Computed values

| Formula | Symmetry | Case | Method | Remark | Result |
|---|---|---|---|---|---|
| Ca₂AuGa(010) surface | Amm2 | film thickness 8.2 Å | r²SCAN | - | surface energy 0.8 J/m² |
| V₄Pd₃ | P6/mmm | - | HISS+SOC | - | volume 15 Å³ per atom |
| ordered Cs₀.₂Rb₀.₈Br(110) surface | I4/mmm | film thickness 6.9 Å | GGA-PBEsol | - | ionization potential 5.7 eV |
| rhombohedral perovskite LaCuO₃ | - | Hf(La) defect, on 1 of 8 sublattice sites | r²SCAN | doubtful | substitution energy 0.3 eV |
| Nb₂MoAlC₂ | P3m1 | neutral V(Nb) defect (site 4 of 4), 48-atom supercell, referenced to the pure elements | PET-MAD-S 1.6 (machine-learned potential) | - | formation energy 4.9 eV |
| Pt₂NiAl₄(10-10) surface | R-3m | film thickness 4.8 Å | HISS | - | work function 4.5 eV |
| Mg₆In₂N(111) surface | Fm-3m | film thickness 10.2 Å | DFT-LDA | doubtful: it includes the strain energy of another functional's geometry | surface energy 0.7 J/m² |
| Hf₂NiAsP(10-10) surface | P6₃/mmc | film thickness 6.5 Å | PBEsol+DMFT | - | largest lasting moment of a d shell in the paramagnet 0.065 μB; largest instantaneous moment of a d shell 1.030 μB; mass enhancement of the quasiparticles 1.068 |
| RhMn₂NiSe₈ | C2/m | - | HSE | not the ground state; doubtful: it includes the strain energy of another functional's geometry | formation energy -0.5 eV per atom |
| RbLiPdF6 | P312 | - | r²SCAN | - | volume 16 Å³ per atom |
| YHf₂Ni₉ | C2/m | neutral Hf(Ni) defect (site 3 of 3), 36-atom supercell, referenced to the pure elements | r²SCAN+rVV10 | doubtful: it includes the strain energy of another functional's geometry | formation energy 0.8 eV |
| γ-titanium monoaluminide | - | - | r²SCAN+SOC | - | density of states within about 0.4 eV of the Fermi level 0.824 states/eV per atom |
| Sn₃Cl₈ | P2₁/c | - | r²SCAN+rVV10 | - | mean distance from Sn to its 3 nearest neighbours 2.574 Å |
| Hf₂ZrSiC₄(11-20) surface | P3m1 | film thickness 5.2 Å | PET-OMat-S (machine-learned potential) | - | surface energy 1.6 J/m² |
| CuAl₂Se₄ | P-42m | neutral V(Se) defect, 28-atom supercell, referenced to the pure elements | r²SCAN+SOC | doubtful: it includes the strain energy of another functional's geometry | formation energy 1.8 eV |
| ordered InSe₀.₂₅S₀.₇₅ | - | 2D slab | rSCAN | - | mean electron effective mass 0.24 electron masses |
| Ti2NiAl3 | P63/mmc | (10-10) surface, 4.4 Å film | MEAM (force field) | - | surface energy 1.8 J/m² |
| LiNbO2 | R3m | (11-20) surface, 7.2 Å film | HISS+SOC | - | calculated band gap 1.2 eV |
| Mo₆PtGa | Pm-3 | neutral V(Ga) defect, periodic cell with 32 atoms | HSE | - | density of states within about 0.4 eV of the Fermi level 0.611 states/eV per atom |
| TaV₇Cr₂Mn₂ | I4mm | - | PET-OMat-S (machine-learned potential) | - | shear modulus (Hill average) 59.35 GPa; Young's modulus (Hill average) 162.1 GPa; highest zone-centre vibration of the computed cell 319.9 cm⁻¹; energy of mixing from V4CrMn and Ta4CrMn in the P4/mmm structure 17.14 meV/atom; Poisson's ratio (Hill average) 0.366; longitudinal speed of sound in a polycrystal 5.916 km/s |
| GeAsSe | - | sheet | HSE | - | electron affinity 3.8 eV |
| Sn₄BiTe₅ | I4/m | - | DFT-LDA | doubtful: it includes the strain energy of another functional's geometry | formation energy -0.2 eV per atom |
| FrCsTeCl₆ | F-43m | - | GGA-PBEsol | - | calculated band gap 2.6 eV |
| ordered Cs₀.₅K₀.₅OsF₆ | R-3m | - | SevenNet-0 (machine-learned potential) | - | formation energy -2.1 eV per atom |